Simulation summary

With r2SCAN+rVV10 with HSE06 band edges, we obtain for a film of GeSe(001) [Pnma] on Si₃Ge(112) [P-4m2] [diamond structure (110)] a valence band discontinuity ΔE_v (positive if higher in the film) of -0.23 eV and a conduction band discontinuity ΔE_c (positive if higher in the film) of 0.28 eV.

Calculations on O as an interstitial at the interface of CoSi2(001) on Si0.5Ge0.5(001) (1.62×10¹⁴ per cm²) with hybrid DFT (HSE06) (remark: the contact is strongly strained; an idealized interface; the same calculation in r2SCAN failed its lab check) yield a segregation energy from bulk Si₀.₅Ge₀.₅ of -0.11 eV, a segregation energy from bulk CoSi₂ of -1.15 eV and an impurity transfer energy from bulk Si₀.₅Ge₀.₅ to bulk CoSi₂ of 1.04 eV.

Calculations on YGa2 on Ge(111) with DFT (r2SCAN) yield an interface energy E_int of 0.08 J/m^2.

With r2SCAN with hybrid band edges, we obtain for the a-Hf₀.₉Al₀.₁O₁.₆₇N₀.₁₉–GaN interface (remark: a learned potential made the glass) a valence band offset (barrier for holes) of 0.778 eV.

Calculations on the BaMgF₄(010) [Cmc2₁]/BiFeO₃(11-20) [R3c] interface with r2SCAN+rVV10 yield a work of separation (WoS) of 0.75 J/m^2, a smallest cross-interface atomic separation of 2.35 Å and an interfacial dipole shift of 0.21 eV.

With r2SCAN+rVV10, we obtain for monolayer WSe2 on PtTe2 an unrelaxed separation energy per unit area of 0.282 J/m^2, a sheet-to-surface distance of 3.552 Å, a work function Φ of the contact of 4.413 eV and a VL shift on addition of the two-dimensional layer of -0.044 eV.

With HSE06 with spin–orbit coupling, we obtain for In0.5625Al0.1875Ga0.25As0.5P0.5/InP on InP(110) a conduction band discontinuity ΔE_c (positive if higher in the second layer) of -0.014 eV, a valence band discontinuity ΔE_v (positive if higher in the first layer) of 0.200 eV, a calculated bandgap of the first layer of 1.199 eV and a calculated bandgap of the second layer of 1.384 eV.

Calculations on Hf3Mg on amorphous Al2O3 with DFT (r2SCAN) (remark: a learned potential made the glass; this method failed a lab check: effective work function on HfO₂) yield an effective work function of the metal on the dielectric of 3.609 eV.